First-principles data

1. Si(110) surface with all other sites capped by H, loss peak (mostly the Si-H stretch of SiH bonded to three Si) in the infrared difference spectrum (after less before, reacting groups only, field normal to the surface, 20 cm-1 line width) of the step SiH2Cl2(g) → SiHCl2* + H* (at two bonded surface atoms (bare Si and bare Si)), 1.3 nm² cell: r2SCAN+rVV10 (remark: the product may have lower forms) harmonic vibrational wavenumber ν̃ 2141 cm-1
2. hydroxylated α-Al2O3(0001), with 15.3 bridging OH per nm², band of the skeletal bend at Al bonded to six O (mixed with the Hf-O stretch of O bonded to two Al and Hf; Al-O stretch of O bonded to two Al and Hf; one mode per cell) at the reacting site before the step O-H* + O-HfCl3* → (O)2HfCl2* + HCl (earlier: HfCl4 binds at O-H and loses Cl as HCl), 1.4 nm² cell: r2SCAN+rVV10 (remark: such values missed their lab check in r2SCAN+rVV10) harmonic vibrational wavenumber ν̃ 759 cm-1
3. α-cristobalite SiO2(101) surface with 4.9 single silanol groups per nm², band of the O-H stretch of hydrogen-bonded OH bonded to Hf and Si (one mode per cell) at the reacting site before the step O-HfCl3* + H2O → O-HfCl2(OH)* + HCl (earlier: HfCl4 binds at O-H and loses Cl as HCl), 1.6 nm² cell: DFT-PBEsol (remark: such values missed their lab check in r2SCAN+rVV10) harmonic vibrational wavenumber ν̃ 3267 cm-1
4. Ge(100)-(2×1) with 0.5 ML OH and 0.5 ML H (one of each on every dimer, OH all on one side of the row), band of the bend of GeH bonded to three Ge (6 modes per cell) at the reacting site after the step O-H* + HfCl4 → O-HfCl3* + HCl, 1.3 nm² cell: r2SCAN+rVV10 (remark: the product may have lower forms) ω_harm (intensity-weighted mean) 548 cm-1, vibrational wavenumber in the harmonic approximation with hydrogen exchanged for deuterium 391 cm-1
5. wurtzite aluminum nitride, H_i–B_Al, charge +1, Cs symmetry, local vibrational mode: the highest of 3, mainly a stretch of N-H: DFT-r2SCAN ω_harm 3528 cm-1, harmonic frequency with the defect's H replaced by D 2568 cm-1, mode wavenumber in the harmonic approximation (one N 1.01 Å from the defect's H labelled as ¹⁵N rather than ¹⁴N) 3521 cm-1
6. IGZO [#10], V_Zn–Si_Ga, Ga and Zn ordered in rows, charge -1, C1 symmetry, local vibrational mode: the 2nd highest of 4, mainly a stretch of O-Si: HSE06 at r2SCAN's lattice (remark: its lab check passed, but had no case like this) ω_harm 882 cm-1
7. gaseous PtOBr⁻, triplet, anion of: bromooxoplatinum: ωB97X-D3(BJ) vibrational wavenumber in the harmonic approximation (mode 1 out of 4, lowest first) 125 cm-1, vibrational wavenumber in the harmonic approximation (mode 2 out of 4, lowest first) 126 cm-1, vibrational wavenumber in the harmonic approximation (mode 3 out of 4, lowest first) 229 cm-1, vibrational wavenumber in the harmonic approximation (mode 4 out of 4, lowest first) 848 cm-1
8. gaseous H2NO⁺, singlet, cation of: aminoxyl radical: ωB97X-D3(BJ) vibrational wavenumber in the harmonic approximation (mode 1 out of 6, lowest first) 1222 cm-1, vibrational wavenumber in the harmonic approximation (mode 2 out of 6, lowest first) 1385 cm-1, vibrational wavenumber in the harmonic approximation (mode 3 out of 6, lowest first) 1673 cm-1, vibrational wavenumber in the harmonic approximation (mode 4 out of 6, lowest first) 1873 cm-1, vibrational wavenumber in the harmonic approximation (mode 5 out of 6, lowest first) 3167 cm-1, vibrational wavenumber in the harmonic approximation (mode 6 out of 6, lowest first) 3297 cm-1
9. wurtzite gallium nitride, Li_i–Li_Ga, charge -1, Cs symmetry, local vibrational mode: the 7th highest of 9 found about its light atoms, mostly of atoms other than the defect's Li and Li, in a phonon gap: DFT-r2SCAN (remark: its lab check passed, but had no case like this; further local modes may be missing) ω_harm 454 cm-1, harmonic wavenumber (⁶Li in place of ⁷Li at both of the defect's Li) 456 cm-1, mode wavenumber in the harmonic approximation (one N 1.90 Å from the defect's Li labelled as ¹⁵N rather than ¹⁴N) 446 cm-1
10. beta-Si3N4 [P63/m], interstitial N, charge 0, C1 but nearly Cs symmetry, local vibrational mode: the 2nd highest of 2, an asymmetric Si-N-Si stretch, in a phonon gap: PBEsol at r2SCAN's lattice (remark: its lab check passed, but had no case like this) ω_harm 815 cm-1
11. 4H-silicon carbide, H_i–C_i, 4H polytype, charge 0, Cs symmetry, local vibrational mode: the 3rd highest of 7, shared by the defect's C and H: DFT-r2SCAN ω_harm 1404 cm-1, harmonic frequency with ¹³C substituted for ¹²C at the defect C atom 1381 cm-1, harmonic wavenumber for ¹²C → ¹³C substitution at a site 1.40 Å from the C atom of the defect 1379 cm-1
12. monoclinic HfO2 [P21/c], B on Hf's site, charge 0, C1 symmetry, local vibrational mode: the highest of 3, mainly a stretch of O-B: HSE06 at r2SCAN's lattice (remark: its lab check passed, but had no case like this) ω_harm 1311 cm-1